{"formula": "SrMg2Zn2", "sg": "I4/mmm", "xc": "PET-OMat-S (machine-learned potential)", "second-order elastic constant C44 [GPa]": 24.25, "polycrystalline Poisson's ratio ν (Hill average)": 0.330}
{"formula": "BaRhO6Br", "sg": "P312", "xc": "r2SCAN meta-GGA", "second-order elastic constant C44 [GPa]": 36.32, "polycrystalline Poisson's ratio ν (Hill average)": 0.315, "longitudinal wave velocity of the polycrystalline aggregate [km/s]": 5.508, "isotropic aggregate V_S [km/s]": 2.864, "Debye temperature (elastic) [K]": 390.7}
{"formula": "ZrPdAuTl", "sg": "F-43m", "xc": "r2SCAN meta-GGA", "second-order elastic constant C44 [GPa]": 54.06, "polycrystalline Poisson's ratio ν (Hill average)": 0.442}
{"formula": "Mg8SeTe7", "sg": "R3m", "xc": "MACE-MPA-0 (machine-learned potential)", "second-order elastic constant C44 [GPa]": 10.33, "polycrystalline Poisson's ratio ν (Hill average)": 0.353, "longitudinal wave velocity of the polycrystalline aggregate [km/s]": 3.872, "isotropic aggregate V_S [km/s]": 1.847, "Debye temperature (elastic) [K]": 192.3}
{"formula": "B5AlN4P2", "sg": "R3", "xc": "PET-OMAD-S (machine-learned potential)", "second-order elastic constant C44 [GPa]": 104.7, "polycrystalline Poisson's ratio ν (Hill average)": 0.186, "longitudinal wave velocity of the polycrystalline aggregate [km/s]": 10.55, "isotropic aggregate V_S [km/s]": 6.552, "Debye temperature (elastic) [K]": 1038}
{"formula": "CoAuCuBi3", "sg": "P-3m1", "xc": "MACE-MPA-0 (machine-learned potential)", "second-order elastic constant C44 [GPa]": 29.81, "polycrystalline Poisson's ratio ν (Hill average)": 0.339, "longitudinal wave velocity of the polycrystalline aggregate [km/s]": 2.963, "isotropic aggregate V_S [km/s]": 1.463, "Debye temperature (elastic) [K]": 173.2}
{"formula": "Mn5Ge", "sg": "P-62m", "xc": "MACE-MPA-0 (machine-learned potential)", "second-order elastic constant C44 [GPa]": 36.90, "polycrystalline Poisson's ratio ν (Hill average)": 0.331, "longitudinal wave velocity of the polycrystalline aggregate [km/s]": 4.985, "isotropic aggregate V_S [km/s]": 2.505, "Debye temperature (elastic) [K]": 372.2}
{"formula": "LiAuF2", "sg": "R-3m", "xc": "SevenNet-0 (machine-learned potential)", "second-order elastic constant C44 [GPa]": 11.16, "polycrystalline Poisson's ratio ν (Hill average)": 0.343}
{"formula": "Ag2Cu4Al", "sg": "R3m", "xc": "EAM (force field)", "second-order elastic constant C44 [GPa]": 30.63, "polycrystalline Poisson's ratio ν (Hill average)": 0.376, "longitudinal wave velocity of the polycrystalline aggregate [km/s]": 4.287, "isotropic aggregate V_S [km/s]": 1.913, "Debye temperature (elastic) [K]": 264.5}
{"formula": "Sc4ZrLi5", "sg": "P4/mmm", "xc": "PET-OMAD-S (machine-learned potential)", "second-order elastic constant C44 [GPa]": 28.31, "polycrystalline Poisson's ratio ν (Hill average)": 0.325, "longitudinal wave velocity of the polycrystalline aggregate [km/s]": 4.835, "isotropic aggregate V_S [km/s]": 2.463, "Debye temperature (elastic) [K]": 303.8}
{"formula": "Nb5Cu2", "sg": "I4/mmm", "xc": "PET-OMat-S (machine-learned potential)", "second-order elastic constant C44 [GPa]": 11.21, "polycrystalline Poisson's ratio ν (Hill average)": 0.429, "longitudinal wave velocity of the polycrystalline aggregate [km/s]": 4.774, "isotropic aggregate V_S [km/s]": 1.678, "Debye temperature (elastic) [K]": 222.2}
{"formula": "MgSn3S4", "sg": "R-3m", "xc": "SevenNet-l3i5 (machine-learned potential)", "second-order elastic constant C44 [GPa]": 34.13, "polycrystalline Poisson's ratio ν (Hill average)": 0.327, "longitudinal wave velocity of the polycrystalline aggregate [km/s]": 4.342, "isotropic aggregate V_S [km/s]": 2.203, "Debye temperature (elastic) [K]": 258.0}
{"formula": "CeNiSi", "sg": "P6_3/mmc", "xc": "r2SCAN meta-GGA", "second-order elastic constant C44 [GPa]": 43.32, "polycrystalline Poisson's ratio ν (Hill average)": 0.339, "longitudinal wave velocity of the polycrystalline aggregate [km/s]": 4.895, "isotropic aggregate V_S [km/s]": 2.417, "Debye temperature (elastic) [K]": 305.0}
{"formula": "LaFe2Zn2C", "sg": "P4/mmm", "case": "constrained to the LaRu2Zn2C lattice", "xc": "PET-OMat-S (machine-learned potential)", "second-order elastic constant C44 [GPa]": 62.52, "polycrystalline Poisson's ratio ν (Hill average)": 0.214, "longitudinal wave velocity of the polycrystalline aggregate [km/s]": 4.349, "isotropic aggregate V_S [km/s]": 2.623, "Debye temperature (elastic) [K]": 342.2}
{"formula": "NbCo4Ge3", "sg": "I4/mmm", "xc": "HSE06 hybrid DFT", "remark": "doubtful: it relaxed to a cell whose proportions differ from the given one's by over 8%", "second-order elastic constant C44 [GPa]": -48.03, "maximum spin magnetic moment on a single atom [μB]": 1.406}
{"formula": "CoAs2O6", "sg": "P-31m", "xc": "SevenNet-l3i5 (machine-learned potential)", "second-order elastic constant C44 [GPa]": 41.63, "polycrystalline Poisson's ratio ν (Hill average)": 0.309, "longitudinal wave velocity of the polycrystalline aggregate [km/s]": 6.419, "isotropic aggregate V_S [km/s]": 3.372, "Debye temperature (elastic) [K]": 515.6}
{"formula": "MgScAlHfO6", "sg": "R3", "case": "constrained to the MgAlGaHfO6 lattice", "xc": "MACE-MPA-0 (machine-learned potential)", "second-order elastic constant C44 [GPa]": 91.38, "polycrystalline Poisson's ratio ν (Hill average)": 0.299, "longitudinal wave velocity of the polycrystalline aggregate [km/s]": 7.503, "isotropic aggregate V_S [km/s]": 4.019, "Debye temperature (elastic) [K]": 611.3}
{"formula": "Ti2Se", "sg": "P6_3/mmc", "case": "constrained to the Hf2Se lattice", "xc": "PET-MAD-S 1.6 (machine-learned potential)", "second-order elastic constant C44 [GPa]": 50.26, "polycrystalline Poisson's ratio ν (Hill average)": 0.172, "longitudinal wave velocity of the polycrystalline aggregate [km/s]": 5.306, "isotropic aggregate V_S [km/s]": 3.340, "Debye temperature (elastic) [K]": 397.7}
{"formula": "In2BiAs", "sg": "P-4m2", "case": "on the lattice of In2BiSb", "xc": "DFT-LDA", "second-order elastic constant C44 [GPa]": 22.30, "polycrystalline Poisson's ratio ν (Hill average)": 0.241, "longitudinal wave velocity of the polycrystalline aggregate [km/s]": 2.999, "isotropic aggregate V_S [km/s]": 1.752, "Debye temperature (elastic) [K]": 175.9}
{"formula": "Zr2Ni3Si4", "sg": "P-3m1", "xc": "MACE-MPA-0 (machine-learned potential)", "second-order elastic constant C44 [GPa]": 36.32, "polycrystalline Poisson's ratio ν (Hill average)": 0.357, "longitudinal wave velocity of the polycrystalline aggregate [km/s]": 5.624, "isotropic aggregate V_S [km/s]": 2.650, "Debye temperature (elastic) [K]": 356.6}
{"formula": "Y5CoHg4", "sg": "P4/mmm", "xc": "PET-OMat-S (machine-learned potential)", "second-order elastic constant C44 [GPa]": 26.85, "polycrystalline Poisson's ratio ν (Hill average)": 0.323, "longitudinal wave velocity of the polycrystalline aggregate [km/s]": 3.416, "isotropic aggregate V_S [km/s]": 1.745, "Debye temperature (elastic) [K]": 200.5}
{"formula": "U2SbN2", "sg": "P-3m1", "xc": "r2SCAN meta-GGA", "remark": "doubtful", "second-order elastic constant C44 [GPa]": 81.00, "polycrystalline Poisson's ratio ν (Hill average)": 0.257, "longitudinal wave velocity of the polycrystalline aggregate [km/s]": 4.106, "isotropic aggregate V_S [km/s]": 2.349, "Debye temperature (elastic) [K]": 290.2}
{"formula": "SnGe2SeTe2", "sg": "P-3m1", "xc": "PET-MAD-S 1.6 (machine-learned potential)", "second-order elastic constant C44 [GPa]": 45.15, "polycrystalline Poisson's ratio ν (Hill average)": 0.244, "longitudinal wave velocity of the polycrystalline aggregate [km/s]": 3.722, "isotropic aggregate V_S [km/s]": 2.167, "Debye temperature (elastic) [K]": 238.6}
{"formula": "SrCd3Ga2", "sg": "P6/mmm", "xc": "PET-OMat-S (machine-learned potential)", "remark": "doubtful: it relaxed to a cell whose proportions differ from the given one's by over 8%", "second-order elastic constant C44 [GPa]": 9.53, "polycrystalline Poisson's ratio ν (Hill average)": 0.365, "longitudinal wave velocity of the polycrystalline aggregate [km/s]": 2.908, "isotropic aggregate V_S [km/s]": 1.342, "Debye temperature (elastic) [K]": 153.8}
{"formula": "CdHg2Zn2Se5", "sg": "R3m", "case": "on the lattice of CdHg2Zn2S5", "xc": "Stillinger-Weber (force field)", "second-order elastic constant C44 [GPa]": 27.19, "polycrystalline Poisson's ratio ν (Hill average)": 0.365, "longitudinal wave velocity of the polycrystalline aggregate [km/s]": 3.977, "isotropic aggregate V_S [km/s]": 1.832, "Debye temperature (elastic) [K]": 216.7}
{"formula": "Pd3AgSn2Sb6", "sg": "R-3", "xc": "MACE-MPA-0 (machine-learned potential)", "second-order elastic constant C44 [GPa]": 14.38, "polycrystalline Poisson's ratio ν (Hill average)": 0.401, "longitudinal wave velocity of the polycrystalline aggregate [km/s]": 3.284, "isotropic aggregate V_S [km/s]": 1.333, "Debye temperature (elastic) [K]": 154.8}
{"formula": "ScPd5As", "sg": "P4/mmm", "xc": "MACE-MPA-0 (machine-learned potential)", "second-order elastic constant C44 [GPa]": 57.76, "polycrystalline Poisson's ratio ν (Hill average)": 0.327, "longitudinal wave velocity of the polycrystalline aggregate [km/s]": 4.722, "isotropic aggregate V_S [km/s]": 2.395, "Debye temperature (elastic) [K]": 314.3}
{"formula": "SrCu3Al2", "sg": "P6/mmm", "xc": "SevenNet-0 (machine-learned potential)", "second-order elastic constant C44 [GPa]": 36.27, "polycrystalline Poisson's ratio ν (Hill average)": 0.326, "longitudinal wave velocity of the polycrystalline aggregate [km/s]": 4.779, "isotropic aggregate V_S [km/s]": 2.429, "Debye temperature (elastic) [K]": 312.5}
{"formula": "MnCo2Ga3", "sg": "P4/mmm", "xc": "PET-OMat-S (machine-learned potential)", "second-order elastic constant C44 [GPa]": 90.53, "polycrystalline Poisson's ratio ν (Hill average)": 0.300, "longitudinal wave velocity of the polycrystalline aggregate [km/s]": 5.217, "isotropic aggregate V_S [km/s]": 2.788, "Debye temperature (elastic) [K]": 399.8}
{"formula": "Sc2CoGa", "sg": "P4/mmm", "xc": "MACE-MPA-0 (machine-learned potential)", "second-order elastic constant C44 [GPa]": 59.35, "polycrystalline Poisson's ratio ν (Hill average)": 0.273, "longitudinal wave velocity of the polycrystalline aggregate [km/s]": 5.308, "isotropic aggregate V_S [km/s]": 2.969, "Debye temperature (elastic) [K]": 382.6}
{"formula": "PbGeSeO6", "sg": "P312", "case": "on the lattice of PbGeTeO6", "xc": "MACE-MPA-0 (machine-learned potential)", "second-order elastic constant C44 [GPa]": 30.84, "polycrystalline Poisson's ratio ν (Hill average)": 0.259, "longitudinal wave velocity of the polycrystalline aggregate [km/s]": 4.662, "isotropic aggregate V_S [km/s]": 2.660, "Debye temperature (elastic) [K]": 362.6}
{"formula": "RhNi2Cu2Al5", "sg": "P4mm", "xc": "PET-OMat-S (machine-learned potential)", "second-order elastic constant C44 [GPa]": 97.36, "polycrystalline Poisson's ratio ν (Hill average)": 0.329, "longitudinal wave velocity of the polycrystalline aggregate [km/s]": 5.941, "isotropic aggregate V_S [km/s]": 3.003, "Debye temperature (elastic) [K]": 428.3}